First-principles data

Pb3SnSe2Te2 [P4mm, #99], neutral Te monovacancy (V_Te) (next to 6 Pb), 32 atoms per supercell / HSE12 / computed HOMO-LUMO gap 0.000 eV
Bi8Se3 [C2/m, #12] / r2SCAN+D3(BJ) / computed HOMO-LUMO gap 0.000 eV
AgCd2InSe4 [I-42m], Ga substituting for In, 1 in 4 / PBEsol / computed HOMO-LUMO gap 0.164 eV
BaGa2SiSe6 [P1, #1], neutral Ga monovacancy (V_Ga) (site 2 of 2), 30 atoms per supercell / LC-ωPBE / computed HOMO-LUMO gap 6.039 eV / M_tot per cell 1 Bohr magnetons / highest spin moment of any atom 0.464 Bohr magnetons
K2CuNbS4 [Fddd], Pb substituting for Cu, 1 in 4 / GW (G0W0 from r2SCAN) / computed HOMO-LUMO gap 1.519 eV
D019 Ti3Al, Pb incorporated on the Ti sublattice (Pb_Ti), 1 of 18 replaced / mBJ / computed HOMO-LUMO gap 0.000 eV
Y2Sc5AlN8 [C2/m, #12], C incorporated on the N sublattice (C_N) (next to 4 Sc and 2 Y), 1 of 16 replaced / PBEsol (remark: doubtful: the moment doesn't fit the electron count, so bands are partly filled on this k-mesh) / computed HOMO-LUMO gap 0.000 eV
β-SeO2, Fe incorporated on the Se sublattice (Fe_Se) (site 1 of 2), 12.5% Fe-doped / DD-r2SCANH / computed HOMO-LUMO gap 1.240 eV / M_tot per cell 4 Bohr magnetons / highest spin moment of any atom 3.908 Bohr magnetons
zinc-blende HgTe, Fe incorporated on the Hg sublattice (Fe_Hg), 1 of 16 replaced / PBEsol (remark: doubtful: the moment doesn't fit the electron count, so bands are partly filled on this k-mesh) / computed HOMO-LUMO gap 0.000 eV
HfTiS3Se [Cm, #8], Te incorporated on the S sublattice (Te_S) (site 6 of 6), 1 of 18 replaced / rev-vdW-DF2 / computed HOMO-LUMO gap 0.160 eV
AgAlO2 [P63/mmc], Fe substituting for Ag, 1 in 8 / r2SCAN (remark: doubtful: the run may have ended in a false, metastable or unconverged electronic or spin state) / computed HOMO-LUMO gap 0.000 eV
HfSn3S5Se3 [Pm, #6], Bi incorporated on the Sn sublattice (Bi_Sn) (site 2 of 3), 1 of 9 replaced / rVV10 (remark: doubtful: the moment doesn't fit the electron count, so bands are partly filled on this k-mesh) / computed HOMO-LUMO gap 0.000 eV
Ga7P3As2Sb2 [Cm, #8], neutral Ga monovacancy (V_Ga) (next to 4 Sb), 42 atoms per supercell / HSE12s / computed HOMO-LUMO gap 0.000 eV
MgCd2HgTe4 [I-42m, #121], Ga incorporated on the Hg sublattice (Ga_Hg), 1 of 4 replaced / HSE06 / computed HOMO-LUMO gap 0.000 eV
Y3VO7 [C222_1, #20], neutral Y monovacancy (v_Y) (6-fold site), 44 atoms per supercell / r2SCAN / computed HOMO-LUMO gap 0.742 eV
alpha-NiMoO4 [C2/m, #12], N incorporated on the O sublattice (N_O) (site 3 of 5), 3.12% N-doped / HSE03 / computed HOMO-LUMO gap 1.596 eV / M_tot per cell 15 Bohr magnetons / highest spin moment of any atom 1.711 Bohr magnetons
In6P2AsSb3 [Pmm2, #25], Pb incorporated on the In sublattice (Pb_In) (site 6 of 6), 1 of 12 replaced / SCAN+rVV10 / computed HOMO-LUMO gap 0.000 eV
TaP [I4_1md, #109], neutral interstitial P (P_i), 36 atoms per supercell / HSE06 / computed HOMO-LUMO gap 0.000 eV
ZnTe, Hf incorporated on the Zn sublattice (Hf_Zn), 25% Hf-doped / HSE06 / computed HOMO-LUMO gap 0.000 eV
YH6Cu3O6Cl3 [P-3m1, #164], F incorporated on the Cl sublattice (F_Cl) (14-fold site), 1 of 6 replaced / HSE06 (remark: not the ground state) / computed HOMO-LUMO gap 3.718 eV / M_tot per cell 6 Bohr magnetons / highest spin moment of any atom 0.780 Bohr magnetons
PtRu2NiGe4 [Pm, #6] / SCAN / computed HOMO-LUMO gap 0.000 eV
ThNAt [P4/nmm, #129], neutral H interstitial (H_i), 24 atoms per supercell / DSH / computed HOMO-LUMO gap 2.040 eV / M_tot per cell 1 Bohr magnetons / highest spin moment of any atom 0.284 Bohr magnetons
Ba3Ca3As2P4 [P-62m, #189], neutral O interstitial (O_i), 36 atoms per supercell / PBEsol / computed HOMO-LUMO gap 0.056 eV
Cs2TiP2 [Ibam, #72], vanadium incorporated on the Ti sublattice, 1 of 6 replaced / r2SCAN / computed HOMO-LUMO gap 0.138 eV
Sn3Ge4S3Te4 [Cm, #8], As incorporated on the Te sublattice (As_Te) (site 1 of 4), 25% As-doped / rev-vdW-DF2 (remark: doubtful: it relaxed to a cell whose proportions differ from the given one's by over 8%) / computed HOMO-LUMO gap 0.000 eV
In7GaAsSb7 [Cm, #8], Te incorporated on the Sb sublattice (Te_Sb) (site 1 of 7), 1 of 21 replaced / HSE06 / computed HOMO-LUMO gap 0.000 eV
HfTe5 [Cmcm, #63], W incorporated on the Hf sublattice (W_Hf), 1 of 6 replaced / r2SCAN+rVV10 (remark: doubtful: the moment doesn't fit the electron count, so bands are partly filled on this k-mesh) / computed HOMO-LUMO gap 0.000 eV
CaMgGe [P31m] / LDA (remark: doubtful: the k-points may have missed a band edge, or a crossing of bands) / computed HOMO-LUMO gap 0.189 eV
FeSi-type RuSi, Pd incorporated on the Si sublattice (Pd_Si), 25% Pd-doped / HSE06 / computed HOMO-LUMO gap 0.000 eV
LiCNS [Pnma, #62], neutral C on the S site (C_S), 32 atoms per supercell / HSE06 / computed HOMO-LUMO gap 2.424 eV / M_tot per cell 2 Bohr magnetons / highest spin moment of any atom 0.670 Bohr magnetons
Pb2AuI7 [P-1], neutral I interstitial, 30-atom cell / HSE06 / computed HOMO-LUMO gap 0.000 eV
Ga4N2PAs [Amm2], Si substituting for As, 1 in 6 / MS0 / computed HOMO-LUMO gap 0.000 eV